DFT results

compound  symmetry  system  functional  remark  result
reaction Rh(acac)(cod)* → Rh(cyclo[CH2CH2CHCHCH2CHCHCH])(acac)* + H* on Rh(211) precovered with 4.5 Si per nm²  -  1.78 nm² cell, acac: acetylacetonate, cod: 1,5-cyclooctadiene  r2SCAN+rVV10//rev-vdW-DF2  the same calculation in rev-vdW-DF2 missed its lab check on clean surfaces' barriers; the clean surface was searched harder than the layer; the slab's lower magnetic state isn't used; it binds differently on the clean surface  coverage-induced shift of the transition-state energy from its clean-surface value, both relative to the gas phase 0.86 eV
tetragonal (P42/nmc) ZrO2 with Y on 3.12% of the cation sites and H on 1.56% of the anion sites  -  stress-free, one quasi-random Zr31YO63H cell  DFT-r2SCAN  the same calculation in r2SCAN+rVV10 missed its lab check  tr(ε^S)/3 (static, relative) 55.6; minimum principal value of the static relative permittivity tensor at fixed strain 18.4; second-largest principal static permittivity at constant strain 73.6; largest principal static dielectric constant at fixed strain 74.7
rutile TiO2  P42/mnm  point defect Ta_{Ti}, spin magnetic moments of 0 and 1 μB in charge states +1 and 0, respectively  DFT-HSE06  depends on the cell's size; the host also self-traps holes; such energies were too low in their lab check  vertical PL energy, valence band hole captured by the defect at q = 0 2.24 eV
As2Se3 with an amorphous structure  -  reaction As-Se + HCl → As-Cl + H-Se of one molecule with one As-Se bond, at one As–Se–As bridge of 88° chosen for a low-energy transition state and product, scissile bond 2.43 Å, 3 Se around the attacked As, 2 As around the leaving Se  rev-vdW-DF2 on r2SCAN+rVV10 geometries  barely checked against measurements; a learned potential made the glass; probably about 0.2 eV too low, to judge by coupled cluster on molecules; the highest of 2 saddles; a higher saddle may lie on the way  transition-state energy relative to the gas-phase molecule and pristine glass 0.24 eV; E_act with respect to the molecule's most favorable state next to the bond 0.36 eV
GaN (gallium nitride)  -  point defect Li_{Ga}, neutral charge state, spin magnetic moment 2 μ_B  PBEsol (partly with r2SCAN force constants) + T-matrix  not checked against measurements; leaves out scattering by the defect's spin or reorientation; the change in the bonds probably reaches beyond the atoms calculated; from a small supercell, whose images affect the defect strongly; sensitive to a small gap between the defect's levels  lowest phonon scattering resonance frequency (sharp or broad) from phase-shift analysis 4.3 THz
AlN (aluminum nitride)  -  Sc_{Al}-C_{N} pair, charge 0, spin 1/2, about C3v symmetry, nucleus: Al with 4 N at 1.88 to 1.89 Å, 4.24 Å from the atom with the most spin, mean of 6 alike  DFT-HSE06  the isotropic part lacks core polarization  ²⁷Al principal hyperfine constant A_ii (smallest in magnitude) -0.10 MHz; intermediate-magnitude principal component of A(²⁷Al) 0.27 MHz; largest-magnitude principal value of the ²⁷Al hyperfine tensor 1.49 MHz
bare Al(111)  -  ordered monolayer of the carboxylic acid C11H5F17O2 (R-COOH → RCOO* + ½ H2, R = 1H,1H,2H,2H-perfluorodecyl), 3.63 molecules per nm², 1 per cell  r2SCAN+rVV10 on rev-vdW-DF2 geometries  not checked against measurements; a thicker slab binds a little more weakly  monolayer formation energy per molecule from the uncoated substrate and the vapor (negative values favorable) -2.66 eV
amorphous indium gallium zinc oxide with an atomic ratio of In:Ga:Zn = 10:1:1  -  O atom (bonded to 4 In; 3.48 Å from the defect) at interstitial H (charge -1; as a hydroxyl; nearest metals In at 2.6 Å, In at 2.6 Å, In at 2.7 Å, In at 2.8 Å and In at 3.1 Å)  DFT-r2SCAN  such values missed their lab check; a learned potential made the glass; it may ionize in a larger cell; metals trap two of the electrons, and in HSE06 such forms are almost never as stable as charge +1  C_Q (e²qQ/h) of ¹⁷O 1.67 MHz; quadrupolar asymmetry parameter η_Q 0.46